Compound, Symmetry, Functional, Remark, Excess enthalpy over a mechanical mixture of Pbam BaNb2O6 and Pbam SrNb2O6 [meV per atom]
Nb4SrBaO12, P2/m, HSE06 hybrid DFT, doubtful: the cell and its end members may not have kept one structure, 3.880